DFT results

- BaMg4Ge3 in P4/mmm, holes: HSE06 with spin–orbit coupling largest ratio of power factor to scattering time at 300 K 16 ×10¹⁰ W/(m K² s), largest ratio of power factor to scattering time at 600 K 50 ×10¹⁰ W/(m K² s), largest ratio of power factor to scattering time at 900 K 74 ×10¹⁰ W/(m K² s)
- zincblende InAs in F-43m, hole transport: r2SCAN with spin–orbit coupling (remark: The undoped crystal's own electrons and holes change the coefficient by 10 μV/K or more up to 10¹⁹ per cm³ at 300 K, up to 10¹⁹ at 600 K and up to 10²⁰ at 900 K, and the second set's often at heavier doping and lower temperature too. Those values, of which some even have their sign reversed, hang on the gap, and on giving electrons and holes the same relaxation time. r2SCAN usually makes a gap too narrow. HSE06 gives these bands a gap of 0.32 eV) Seebeck coefficient S at T = 600 K and doping concentration 1e+18 cm⁻³ -46 μV K⁻¹, Seebeck coefficient S at T = 600 K and doping concentration 1e+19 cm⁻³ 208 μV K⁻¹, Seebeck coefficient S at T = 600 K and doping concentration 1e+20 cm⁻³ 183 μV K⁻¹, Seebeck coefficient S at T = 600 K and doping concentration 1e+21 cm⁻³ 78 μV K⁻¹
- hexagonal LaBr3: r2SCAN+rVV10 cV(298 K) 0.257 J g⁻¹ K⁻¹
- Ti2Ru3Sb2 in R3m: DFT (r2SCAN) position of the strongest Raman peak 236 1/cm, percent area of the most intense Raman band 24, scattering efficiency of the strongest Raman line 7800 ×10⁻⁹ per cm per sr, Raman scattering efficiency dS/dΩ summed over all modes 32000 ×10⁻⁹ per cm per sr, average electronic dielectric constant 24.50